{"formula": "TaN", "sg": "P-6m2", "case": "Pt on N's site, rich limits set by the pure elements or spontaneous vacancies, ignoring other compounds", "xc": "optB86b-vdW on r²SCAN geometries", "remark": "not checked against measurements", "solution energy of Pt under Ta-rich conditions, relative to bulk Pt [eV]": 7.35, "solution energy of Pt under N-rich conditions, relative to bulk Pt [eV]": 10.02}
{"formula": "OsAl", "sg": "Pm3̄m, #221", "case": "calcium-on-aluminum substitution (Ca(Al)), rich limits set by the pure elements or spontaneous vacancies, ignoring other compounds", "xc": "RPBE on r²SCAN geometries", "remark": "not checked against measurements", "solution energy of Ca under Os-rich conditions, relative to bulk Ca [eV]": 3.00, "solution energy of Ca under Al-rich conditions, relative to bulk Ca [eV]": 3.73}
{"formula": "Ta₂N", "sg": "P3̄1m, #162", "case": "antimony-on-nitrogen substitution (Sb(N)), the lowest of the inequivalent sites", "xc": "PBEsol on r²SCAN geometries", "remark": "not checked against measurements", "E_sol(Sb) vs. bulk Sb and N₂ [eV]": 10.16}